r2SCAN meta-GGA gives the (111) surface plane of C15 ScIr2 (terminated by a half layer of Ir, with Sc beneath) a work function Φ of 3.32 eV. HSE06 hybrid DFT gives the C–Cu complex (C_O–Cu_i) in corundum (Al2O3) (remark: a level of C_O–Cu_i may be missing; another spin is within 0.1 eV) a net spin moment at charge +1 of 2 μ_B. HSE06 hybrid DFT predicts that the Al–Ga complex (Al_Hf–Ga_Hf) in ordered Hf0.5Zr0.5O2 in Pc, no. 7 (chemically ordered alloy) (remark: the host may rearrange around Al_Hf–Ga_Hf(0); shallow levels aren't counted) has a highest stable charge state q_max of 0 e. r2SCAN with HSE06 band edges gives the F self-interstitial (F_i) in Ba1 F6 Hf1 in Cmme, no. 67 a transition level ε(+/0) measured from the VBM of 1.22 eV, a transition level ε(+/0) measured down from the CBM of 8.31 eV, a transition level ε(0/-) measured from the VBM of 2.43 eV and a transition level ε(0/-) measured down from the CBM of 7.09 eV. HSE06 hybrid DFT gives the (20-1) surface plane of C6H2Cl3OTl in C2/c, no. 15 (Cl-terminated, with TlHOCl beneath, from the bulk band edges) an EA of 2.06 eV. r2SCAN+rVV10 predicts that the (110) surface plane of S4 Si1 Sn2 in P2_1/c, no. 14 (Sn-terminated, with S beneath, from the bulk band edges) has an EA of 3.37 eV. HSE06 hybrid DFT gives the N–Ta complex (N_O–Ta_Sn) in cassiterite (SnO2) (remark: N_O–Ta_Sn(+6) may not be converged; the host may rearrange around N_O–Ta_Sn(+6); N_O(+5) can rearrange into a lower defect; N_O(+5) may not be converged; the host may rearrange around N_O(+5)) a complex binding energy for N_O^5+ + Ta_Sn^+ → (N_O-Ta_Sn)^6+ (positive = bound) of -0.51 eV. r2SCAN with HSE06 band edges gives the Zr self-interstitial (Zr_i) in NZP-type SrZr4(PO4)6 (remark: further charges may be stable) an unpaired electron number in the q = +4 state of 0.00, an unpaired electron number in the q = +3 state of 1, an unpaired electron number in the q = +2 state of 2 and an unpaired electron number in the q = 0 state of 2. r2SCAN meta-GGA gives the (210) surface plane of Gd1 Si1 in Pnma, no. 62 (Si-terminated, with Gd beneath) a Gd magnetic moment (topmost sites, within atomic spheres) of 7.24 μ_B. r2SCAN+U+rVV10 gives the (10-11) surface plane of Cs1 I3 Mn1 in P6_3/mmc, no. 194 (terminated by a half layer of I, with Mn beneath, from the bulk band edges) an ionization potential (IP) of 6.67 eV. r2SCAN meta-GGA gives the (110) surface plane of F4 In2 Mg1 in C2/c, no. 15 (In-terminated, with F beneath) a directionally averaged tensile surface stress of 0.4 N/m. r2SCAN+rVV10 predicts that the (0001) surface of Mg2Ga2S5 in P-3m1 (ending in S over Ga, from the bulk band edges) has an ionization potential (IP) of 5.77 eV. HSE06 hybrid DFT gives a H interstitial (H_i) in In2 Mg2 Se5 in P-3m1, no. 164 (remark: further charges may be stable) a transition level ε(+/-) measured from the VBM of 1.37 eV and a transition level ε(+/-) measured down from the CBM of 0.08 eV. r2SCAN meta-GGA predicts that the (10-11) surface of Nb6Zn7 in R-3m (ending in half a plane of Nb over 2 Zn) has a work function Φ of 4.42 eV. r2SCAN meta-GGA gives the (100) surface plane of Ca1 Cu3 O4 in Pm-3n, no. 223 (terminated by a half layer of CaCu2, with CuO4 beneath) a surface energy γ of 1.41 J/m2. r2SCAN+rVV10 with HSE06 band edges gives C incorporated on the As sublattice (C_As) in chalcopyrite CdSnAs2 in I-42d, no. 122 a transition level ε(0/-) measured from the VBM of 0.02 eV and a transition level ε(0/-) measured down from the CBM of 0.25 eV.